First-principles data

Cs4LiTiO4 (100) surface in No. 82 | PBE | surface energy 0.04 J/m2
Pa2O5 (100) surface in No. 15 | PBE | surface energy 0.73 J/m2
TaO(AsO4) in No. 19, (011) slab | r2SCAN | surface energy 1.14 J/m2
IrPtSi3 in P-3m1, (01-12) surface | r2SCAN | surface energy 1.41 J/m2
CsLuTe2 (10-11) surface in No. 164 | r²SCAN+rVV10 (remark: may be polar) | surface energy 0.57 J/m2
Ba3Ga3SiH (001) surface in No. 44 | r²SCAN+rVV10 | surface energy 0.60 J/m2
B2 ZrOs (111) surface | PBE | surface energy 2.66 J/m2
Ba2PtAg in Pmn21, (001) surface, another cut | r2SCAN | surface energy 0.51 J/m2